DFT results

compound  space group  theory  remark  result
cubic ScNi  Pm-3m  derived from the RPA on formation and cohesion (on PBEsol's orbitals)  -  RPA heat of formation per unit mass 0.915 kJ/g
orthorhombic lanthanum rhodate  -  DFT-PBE  -  enthalpy of formation -2.1 eV atom⁻¹
triclinic NaPbGdCl6  P-1  DFT-r2SCAN  -  largest atomic magnetic moment 6.95 μB; μ_0M_s 0.33 T; E(lowest non-FM order) − E(FM) 0.0 meV per magnetic atom
rhombohedral Tb2(O2)3  R-3c  DFT-r2SCAN  4f moments left out  magnetic moment per atom 0.0 Bohr magnetons per atom
PdPt2RhO6  Cmmm  DFT-r2SCAN  -  enthalpy of formation -0.6 eV atom⁻¹
orthorhombic Na2AgSb  Cmcm  r2SCAN+rVV10  -  G 17 GPa; Young's modulus (Y) 43 GPa
monoclinic Mg2Al2SbN5  P2_1  DFT-HSE06  -  computed direct gap Eg^dir 3.57 eV
orthorhombic GaTeBr  Pnnm  DFT-PBE  -  enthalpy of formation -0.6 eV atom⁻¹